First-principles data

According to r2SCAN+rVV10, NbSb2 (001) [C2/m]/Au (111) [Fm-3m] has a work of separation of 2.41 J/m², a shortest film–substrate distance of 2.70 Å and a contact potential across the interface of -1.48 eV.

At the r2SCAN+rVV10 level, Sn (110) [I41/amd]/RuB2 (100) [Pmmn], lattice match 2 shows a work of separation of 2.13 J/m², a shortest film–substrate distance of 2.56 Å and a contact potential across the interface of -0.613 eV.

At the r2SCAN+rVV10 level, YB6 (111) [Pm-3m]/Cu (111) [Fm-3m], lattice match 2 shows a work of separation of 2.32 J/m², a shortest film–substrate distance of 2.03 Å and a contact potential across the interface of -0.721 eV.

At the r2SCAN+rVV10 level, NbN (100) [Fm-3m]/SrCaSn (100) [Pnma] (remark: this method failed a lab check: work of separation) shows a work of separation of 0.880 J/m².

At the r2SCAN+rVV10 level, P-6m2 WC(10-10) on P-3m1 Ge2Sb2Te5(0001), fit 2 (remark: this method failed a lab check: work of separation) shows a work of separation of 0.609 J/m².

At the r2SCAN+rVV10 level, I-42d AgAlTe2(101) on F-43m GaAs(110) shows a work of separation of 0.544 J/m², a shortest film–substrate distance of 2.48 Å and an interface dipole potential of 0.0599 eV.

According to r2SCAN+rVV10, Ca3SnO (100) [Pm-3m]/LuN (100) [Fm-3m] has a work of separation of 1.17 J/m², a shortest film–substrate distance of 2.19 Å and an interface dipole potential of -0.647 eV.

At the r2SCAN+rVV10 level, Fd-3m La2Zr2O7(110) on P42/ncm AuI(001) shows a work of separation of 0.248 J/m², a shortest film–substrate distance of 2.75 Å and an interface dipole potential of -0.115 eV.

According to r2SCAN+rVV10, Fd-3m Ti2C(110) on Fm-3m TiN(100), fit 2 has a work of separation of 2.39 J/m², a shortest film–substrate distance of 2.00 Å and a contact potential across the interface of 0.911 eV.

According to r2SCAN+rVV10, Fd-3m ZrW2(110) on Fd-3m LaRh2(110), fit 3 has a work of separation of 5.11 J/m², a shortest film–substrate distance of 2.63 Å and a contact potential across the interface of 0.179 eV.

At the r2SCAN+rVV10 level, CdP2 (110) [Pna21]/ZrO2 (210) [Pca21] shows a work of separation of 1.02 J/m², a shortest film–substrate distance of 2.17 Å and an interface dipole potential of 0.729 eV.

According to r2SCAN+rVV10, ScAlN2 (100) [Pmc21] [wurtzite (11-20)]/Mg2GeO4 (111) [Fd-3m] has a work of separation of 3.12 J/m², a shortest film–substrate distance of 1.72 Å and an interface dipole potential of -1.45 eV.

According to r2SCAN+rVV10, YOF (0001) [R-3m]/CeO2 (111) [Fm-3m] has a work of separation of 1.53 J/m², a shortest film–substrate distance of 2.38 Å and an interface dipole potential of 0.488 eV.

At the r2SCAN+rVV10 level, Co (0001) [P63/mmc]/TiC (100) [Fm-3m] shows a work of separation of 3.38 J/m², a shortest film–substrate distance of 2.10 Å and a contact potential across the interface of 0.479 eV.

According to r2SCAN+rVV10, InGaSb2 (112) [P-4m2] [zincblende (110)]/Cs2O (0001) [R-3m] has a work of separation of 0.306 J/m², a shortest film–substrate distance of 3.82 Å and an interface dipole potential of 2.19 eV.

At the r2SCAN+rVV10 level, AlGaAs2 (112) [P-4m2] [zincblende (110)]/RbCaF3 (110) [Pm-3m] shows a work of separation of 1.08 J/m², a shortest film–substrate distance of 1.77 Å and an interface dipole potential of 1.49 eV.

At the r2SCAN+rVV10 level, GaP (110) [F-43m]/Ge2Sb2Te5 (0001) [P-3m1] shows a work of separation of 0.299 J/m², a shortest film–substrate distance of 3.45 Å and an interface dipole potential of 0.273 eV.

At the r2SCAN+rVV10 level, XeF2 (110) [I4/mmm]/TiO2 (100) [P42/mnm] shows a work of separation of 0.195 J/m², a shortest film–substrate distance of 3.11 Å and an interface dipole potential of -0.160 eV.

At the r2SCAN+rVV10 level, P63/mmc GaS(0001) on P-3m1 CaMg2Sb2(0001) shows a work of separation of 0.257 J/m², a shortest film–substrate distance of 3.02 Å and an interface dipole potential of -0.0689 eV.

At the r2SCAN+rVV10 level, ZrSi2 (010) [Cmcm]/BeO (10-10) [P63mc] (remark: this method failed a lab check: work of separation) shows a work of separation of 1.08 J/m².

According to r2SCAN+rVV10, YPd3 (100) [Pm-3m]/TiN (100) [Fm-3m], lattice match 2 has a work of separation of 2.16 J/m², a shortest film–substrate distance of 2.23 Å and a contact potential across the interface of 2.00 eV.

According to r2SCAN+rVV10, LaRh (111) [Cmcm]/YVO4 (110) [I41/amd] (remark: this method failed a lab check: work of separation) has a work of separation of 1.04 J/m².

At the r2SCAN+rVV10 level, WP2 (111) [Cmc21]/BaMg2P2 (0001) [P-3m1] (remark: this method failed a lab check: work of separation) shows a work of separation of 1.29 J/m².

At the r2SCAN+rVV10 level, Fm-3m Ag(111) on P21/c Ba2TiO4(10-1) (remark: this method failed a lab check: work of separation) shows a work of separation of 0.804 J/m².

According to r2SCAN+rVV10, ScPt (110) [Pm-3m]/ScAlO3 (110) [Pnma] (remark: this method failed a lab check: work of separation) has a work of separation of 1.80 J/m².

At the r2SCAN+rVV10 level, ZnTe (100) [F-43m]/PrN (100) [Fm-3m], lattice match 2 shows a work of separation of 1.10 J/m², a shortest film–substrate distance of 1.96 Å and an interface dipole potential of 1.80 eV.

According to r2SCAN+rVV10, TaON (100) [P21/c]/HfO2 (010) [Pbca] has a work of separation of 3.76 J/m², a shortest film–substrate distance of 2.02 Å and an interface dipole potential of 0.698 eV.

At the r2SCAN+rVV10 level, Na3AgO2 (110) [Ibam]/CuGaSe2 (101) [I-42d] shows a work of separation of 1.70 J/m², a shortest film–substrate distance of 1.83 Å and an interface dipole potential of -3.22 eV.

At the r2SCAN+rVV10 level, NaH (100) [Fm-3m]/Si (100) [Fd-3m] shows a work of separation of 0.687 J/m², a shortest film–substrate distance of 1.54 Å and an interface dipole potential of -1.71 eV.

At the r2SCAN+rVV10 level, P4/mmm PdHg(101) on I4/mmm OsAl2(001) (remark: this method failed a lab check: work of separation) shows a work of separation of 2.86 J/m².

According to r2SCAN+rVV10, Rb2ZnCl4 (001) [Pnma]/SiGe (110) [F-43m] has a work of separation of 0.325 J/m², a shortest film–substrate distance of 2.32 Å and an interface dipole potential of -1.35 eV.

According to r2SCAN+rVV10, BeS (110) [F-43m]/K2PtS2 (011) [Immm] has a work of separation of 0.290 J/m², a shortest film–substrate distance of 3.15 Å and an interface dipole potential of 0.767 eV.